With r²SCAN, we obtain for Al5CaP3 (Pm) a formation energy of -0.42 eV/atom.
Calculations on Zr2AuIn2 (P-4m2) with r²SCAN yield a formation energy of -0.41 eV/atom.
Calculations on GeRuO3 (C2/c) with r²SCAN yield a formation energy of -1.10 eV/atom.
With r²SCAN, we obtain for CuNiSc2 (P21/m) a formation energy of -0.36 eV/atom.
Calculations on U2TiC2 (I4/mmm) with r²SCAN yield a formation energy of -0.19 eV/atom.
With r²SCAN+D4, we obtain for MoS2 (P63/mmc) a formation energy of -0.98 eV/atom. Experiment gives MoS2 (P63/mmc) a formation enthalpy of -276.1 kJ/mol, or -0.9539 eV/atom (molybdenite, C7, 298.15 K).
Calculations on SrTeF6 (Fdd2) with r²SCAN yield a formation energy of -2.99 eV/atom.
With r²SCAN, we obtain for cubic perovskite OsBaO3 a formation energy of -1.90 eV/atom.
Calculations on GaMg2LaO5 (P1) with r²SCAN yield a formation energy of -2.88 eV/atom.
With r²SCAN, we obtain for V3MgN4 (P63/mmc) a formation energy of -1.23 eV/atom.
With r²SCAN, we obtain for InLiSe2 (R-3m) a formation energy of -0.99 eV/atom.
Calculations on 2H-Ge0.5Si0.5 with r²SCAN yield a formation energy of 0.03 eV/atom.
Calculations on TaYF8 (P21/c) with r²SCAN+rVV10 yield a formation energy of -3.92 eV/atom.
Calculations on PoTeSe (Cmc21) with rev-vdW-DF2 yield a formation energy of 0.04 eV/atom.
With r²SCAN+rVV10, we obtain for Co5SiP2 (P3) a formation energy of -0.41 eV/atom.
Calculations on VAg3O4 (P21212) with r²SCAN yield a formation energy of -1.22 eV/atom.